Simulation summary

[HISS] Ag2Al3Cu2 (R3m), Cu-site Pd (next to 6 Al and 6 Cu), 1/8 substitution: density of states within about 0.4 eV of the Fermi energy = 0.223 states/eV per atom